Simulation summary

amorphous Ga-Zn mixed oxide with a molar Ga-to-Zn ratio of 2:1, Ga atom (neighbours O at 1.83, 1.84 and 1.97 Å; nearest metal Zn at 2.70 Å; 1.96 Å from the defect) with the most spin in its sphere at an O vacancy (charge +1; the missing O was bonded to 3 Ga; nearest metals Ga at 1.5 Å, Ga at 2.0 Å, Ga at 2.9 Å, Zn at 3.4 Å and Ga at 3.5 Å)
functional: HSE06 on r2SCAN geometries
remark: not checked against measurements; a learned potential made the glass; this method's Ga and In couplings were 30 to 70% too small in two measured radicals; the isotropic part lacks core polarization; this form is never the stable one in HSE06
isotropic ⁶⁹Ga hyperfine interaction A_iso: 1117 MHz
smallest-magnitude principal value of the ⁶⁹Ga hyperfine tensor: 1052 MHz
⁶⁹Ga hyperfine tensor eigenvalue of second-largest magnitude: 1055 MHz
largest-magnitude ⁶⁹Ga A-tensor principal component: 1245 MHz

InGaZnO4 [P2/m], Al on Ga's site next to Si on Ga's site, Ga and Zn ordered in rows, charge +1, C1 but nearly Cs symmetry, local vibrational mode: the 5th highest of 6
functional: r2SCAN
remark: its lab check passed, but had no case like this
harm. freq.: 789 cm-1
harmonic frequency with the defect's ²⁸Si replaced by ³⁰Si: 785 cm-1
harmonic wavenumber after ¹⁶O → ¹⁸O isotopic substitution of one oxygen atom 1.74 Å from the defect's aluminum: 765 cm-1

second intermediate in the aqueous cleavage of the Si-N bond of Si(OH)3-NHSi(OH)3 (a cluster model of silicon nitride) by water, 3 further explicit waters, in pure water, associative path; at this point: adduct
functional: B3LYP-D4/C-PCM
length of the Si–N bond to the leaving group: 2.076 Å

clean buckled-dimer Si(100)-p(2×2), reaction Hf(NEtMe)4 → Hf(NEtMe)3* + NEtMe* (dissociative adsorption), 1.18 nm² slab cell
functional: r2SCAN+rVV10
remark: this method missed its lab check on barriers; a higher saddle may lie on the way; a lower path may exist; crowded by its periodic images; the saddle may be that of another motion
activation energy with respect to the adsorbed reactant: 1.85 eV
E_TS relative to separated reactants: -2.34 eV

SiMe3(NHSiMe3) adsorbed on α-cristobalite SiO2(101) with 4.9 Si-CH3 per nm², undissociated, 0.61 molecules/nm²
functional: r2SCAN+rVV10
remark: not checked against measurements
adsorption energy E_ads (negative = exothermic): -0.47 eV

complex formed between Al(CH3)3 and SiH(OSiH3)3 in the gas phase before they react to yield AlH(CH3)2 and Si(CH3)(OSiH3)3, singlet; second reactant: a molecular model of a hydride; surface modeled: silica
functional: ωB97X-D3(BJ)
Al-C bond length (bond that breaks during the reaction): 1.97 Å
Al–C Mayer BO (bond cleaved in the reaction): 1.01
Si-H bond length (bond that breaks during the reaction): 1.46 Å
Si–H Mayer BO (bond cleaved in the reaction): 1.00
Al-H internuclear distance for the bond formed in going from reactants to products: 3.51 Å
Mayer bond index of the Al-H bond that the reaction creates: 0.00

surface reaction C2H5_ads → CH3CH_ads + H_ads on CoSi(100), Co/Si termination
functional: r2SCAN+rVV10//rev-vdW-DF2
remark: the same calculation in rev-vdW-DF2 missed its lab check; the slab's lower magnetic state isn't used
activation energy from the adsorbed reactant: 0.51 eV

YF3(010) surface, ligand transfer F* + SiHCl(CH3)2 → Cl* + SiHF(CH3)2, which hands Cl to a top Y atom (originally bonded to 8 F), lateral cell area of 1.66 nm²
functional: ωB97M-V//r2SCAN+rVV10
remark: not checked against measurements
adsorption energy before reaction (negative if bound): -0.63 eV
reaction energy ΔE = E(separated products) − E(separated reactants): -0.30 eV
energy of reaction from the isolated reactants to the adsorbed products, without desorption: -1.09 eV
desorption energy of the volatile product: 0.80 eV